First-principles data

crystal; symmetry; system; theory; remark; result
orthorhombic SiS₂; No. 72; temperature: 300; Boltzmann equation in the hybrid HSE06+D3; -; "mean phonon thermal conductivity at 300 K from Boltzmann transport with the HSE06 hybrid functional 13.65 W/(m·K); phonon thermal conductivity κ_ph in the direction where it is lowest, from the Boltzmann equation with HSE06 at 300 K 1.45 W/(m·K); κ_ph anisotropy ratio (max/min, 300 K, HSE06-BTE) 26.10; average phonon broadening relative to mode frequency at 300 K from the BTE with the HSE06 hybrid functional 1.74 %; relative coherence contribution to the lattice thermal conductivity at 300 K (BTE, HSE06) 1.41 %"
painite (CaAl₉ZrO₁₈B); -; temperature: 300; Boltzmann equation in the hybrid HSE06; -; "mean phonon thermal conductivity at 300 K from Boltzmann transport with the HSE06 hybrid functional 6.29 W/(m·K); average phonon broadening relative to mode frequency at 300 K from the BTE with the HSE06 hybrid functional 1.24 %; relative coherence contribution to the lattice thermal conductivity at 300 K (BTE, HSE06) 16.80 %"
Ni₂GeO₄; No. 227; temperature: 300; Boltzmann equation in the hybrid HSE06; without scattering by spins; "mean phonon thermal conductivity at 300 K from Boltzmann transport with the HSE06 hybrid functional 34.67 W/(m·K); phonon thermal conductivity κ_ph in the direction where it is lowest, from the Boltzmann equation with HSE06 at 300 K 34.67 W/(m·K); κ_ph anisotropy ratio (max/min, 300 K, HSE06-BTE) 1.00"
Na2HfSi2O7; P-1; temperature: 300; Boltzmann equation in the hybrid HSE06; -; "mean phonon thermal conductivity at 300 K from Boltzmann transport with the HSE06 hybrid functional 2.19 W/(m·K); phonon thermal conductivity κ_ph in the direction where it is lowest, from the Boltzmann equation with HSE06 at 300 K 1.97 W/(m·K); κ_ph anisotropy ratio (max/min, 300 K, HSE06-BTE) 1.23; average phonon broadening relative to mode frequency at 300 K from the BTE with the HSE06 hybrid functional 3.54 %; relative coherence contribution to the lattice thermal conductivity at 300 K (BTE, HSE06) 20.37 %"
AlZnSbTe; No. 31; temperature: 300, grain: 20; Boltzmann equation in the hybrid HSE06; -; "mean phonon thermal conductivity at 300 K from Boltzmann transport with the HSE06 hybrid functional 13.77 W/(m·K); phonon thermal conductivity κ_ph in the direction where it is lowest, from the Boltzmann equation with HSE06 at 300 K 13.32 W/(m·K); κ_ph anisotropy ratio (max/min, 300 K, HSE06-BTE) 1.09; average phonon broadening relative to mode frequency at 300 K from the BTE with the HSE06 hybrid functional 0.71 %; relative coherence contribution to the lattice thermal conductivity at 300 K (BTE, HSE06) 0.32 %; HSE06 mean lattice thermal conductivity κ_lat at 300 K including boundary scattering in 20 nm grains 2.54 W/(m·K)"
Ag₂GaAlO₄ (silver gallium aluminum oxide); No. 164; temperature: 300; Boltzmann equation in the hybrid HSE06; -; "mean phonon thermal conductivity at 300 K from Boltzmann transport with the HSE06 hybrid functional 25.93 W/(m·K); phonon thermal conductivity κ_ph in the direction where it is lowest, from the Boltzmann equation with HSE06 at 300 K 25.87 W/(m·K); κ_ph anisotropy ratio (max/min, 300 K, HSE06-BTE) 1.01; average phonon broadening relative to mode frequency at 300 K from the BTE with the HSE06 hybrid functional 1.21 %; relative coherence contribution to the lattice thermal conductivity at 300 K (BTE, HSE06) 1.06 %"
SnSe₂O₆; No. 14; temperature: 300, grain: 50; Boltzmann equation in the hybrid HSE06; -; "mean phonon thermal conductivity at 300 K from Boltzmann transport with the HSE06 hybrid functional 4.18 W/(m·K); phonon thermal conductivity κ_ph in the direction where it is lowest, from the Boltzmann equation with HSE06 at 300 K 3.07 W/(m·K); κ_ph anisotropy ratio (max/min, 300 K, HSE06-BTE) 1.71; average phonon broadening relative to mode frequency at 300 K from the BTE with the HSE06 hybrid functional 2.12 %; relative coherence contribution to the lattice thermal conductivity at 300 K (BTE, HSE06) 5.68 %; HSE06 mean lattice thermal conductivity κ_lat at 300 K including boundary scattering in 50 nm grains 2.5 W/(m·K)"
Al₄CO₄; No. 36; temperature: 300, grain: 2000; Boltzmann equation in the hybrid HSE06; -; "mean phonon thermal conductivity at 300 K from Boltzmann transport with the HSE06 hybrid functional 48.54 W/(m·K); phonon thermal conductivity κ_ph in the direction where it is lowest, from the Boltzmann equation with HSE06 at 300 K 37.91 W/(m·K); κ_ph anisotropy ratio (max/min, 300 K, HSE06-BTE) 1.60; average phonon broadening relative to mode frequency at 300 K from the BTE with the HSE06 hybrid functional 0.39 %; relative coherence contribution to the lattice thermal conductivity at 300 K (BTE, HSE06) 0.50 %; mean LTC in 2000 nm grains at 300 K from Boltzmann transport calculations with the HSE06 hybrid functional 41.21 W/(m·K)"
Ti₂VO₄ (titanium vanadium oxide); No. 12; temperature: 300; Boltzmann equation in the hybrid HSE06; without scattering by spins; "mean phonon thermal conductivity at 300 K from Boltzmann transport with the HSE06 hybrid functional 18.17 W/(m·K); lowest principal lattice thermal conductivity κ_lat at T = 300 K with the HSE06 hybrid functional 12.83 W/(m·K); lattice thermal conductivity anisotropy κ_max/κ_min at 300 K (HSE06) 1.72"
ordered Hf₀.₅Ti₀.₅O₂; No. 18; temperature: 300; Boltzmann equation in the hybrid HSE06; -; "mean phonon thermal conductivity at 300 K from Boltzmann transport with the HSE06 hybrid functional 4.33 W/(m·K); phonon thermal conductivity κ_ph in the direction where it is lowest, from the Boltzmann equation with HSE06 at 300 K 2.95 W/(m·K); κ_ph anisotropy ratio (max/min, 300 K, HSE06-BTE) 1.88; average phonon broadening relative to mode frequency at 300 K from the BTE with the HSE06 hybrid functional 3.90 %; relative coherence contribution to the lattice thermal conductivity at 300 K (BTE, HSE06) 14.00 %"
chalcopyrite AlAgSe₂; No. 122; temperature: 300; Boltzmann equation in the hybrid HSE06; -; "mean phonon thermal conductivity at 300 K from Boltzmann transport with the HSE06 hybrid functional 1.16 W/(m·K); phonon thermal conductivity κ_ph in the direction where it is lowest, from the Boltzmann equation with HSE06 at 300 K 1.04 W/(m·K); κ_ph anisotropy ratio (max/min, 300 K, HSE06-BTE) 1.18; average phonon broadening relative to mode frequency at 300 K from the BTE with the HSE06 hybrid functional 3.89 %; relative coherence contribution to the lattice thermal conductivity at 300 K (BTE, HSE06) 10.04 %"
ordered In₀.₇₅Ga₀.₂₅Sb; No. 215; temperature: 300; Boltzmann equation in the hybrid HSE06; k-mesh untested; "mean phonon thermal conductivity at 300 K from Boltzmann transport with the HSE06 hybrid functional 13.55 W/(m·K); phonon thermal conductivity κ_ph in the direction where it is lowest, from the Boltzmann equation with HSE06 at 300 K 13.55 W/(m·K); κ_ph anisotropy ratio (max/min, 300 K, HSE06-BTE) 1.00"
double perovskite MoNiBa₂O₆; -; temperature: 300; Boltzmann equation in the hybrid HSE06; without scattering by spins; "mean phonon thermal conductivity at 300 K from Boltzmann transport with the HSE06 hybrid functional 5.81 W/(m·K); phonon thermal conductivity κ_ph in the direction where it is lowest, from the Boltzmann equation with HSE06 at 300 K 5.81 W/(m·K); κ_ph anisotropy ratio (max/min, 300 K, HSE06-BTE) 1.00"
HgCuAgGeSe₄; No. 82; temperature: 300; Boltzmann equation in the hybrid HSE06; -; "mean phonon thermal conductivity at 300 K from Boltzmann transport with the HSE06 hybrid functional 0.81 W/(m·K); phonon thermal conductivity κ_ph in the direction where it is lowest, from the Boltzmann equation with HSE06 at 300 K 0.80 W/(m·K); κ_ph anisotropy ratio (max/min, 300 K, HSE06-BTE) 1.01; average phonon broadening relative to mode frequency at 300 K from the BTE with the HSE06 hybrid functional 6.10 %; relative coherence contribution to the lattice thermal conductivity at 300 K (BTE, HSE06) 13.00 %"
SnHgCu₂Te₃Se; No. 8; temperature: 300; Boltzmann equation in the hybrid HSE06; k-mesh untested; "mean phonon thermal conductivity at 300 K from Boltzmann transport with the HSE06 hybrid functional 2.16 W/(m·K); phonon thermal conductivity κ_ph in the direction where it is lowest, from the Boltzmann equation with HSE06 at 300 K 1.90 W/(m·K); κ_ph anisotropy ratio (max/min, 300 K, HSE06-BTE) 1.28"
La₂ZrS₅ (lanthanum zirconium sulfide); No. 62; temperature: 300; Boltzmann equation in the hybrid HSE06; -; "mean phonon thermal conductivity at 300 K from Boltzmann transport with the HSE06 hybrid functional 2.20 W/(m·K); phonon thermal conductivity κ_ph in the direction where it is lowest, from the Boltzmann equation with HSE06 at 300 K 1.68 W/(m·K); κ_ph anisotropy ratio (max/min, 300 K, HSE06-BTE) 1.61; average phonon broadening relative to mode frequency at 300 K from the BTE with the HSE06 hybrid functional 1.95 %; relative coherence contribution to the lattice thermal conductivity at 300 K (BTE, HSE06) 12.85 %"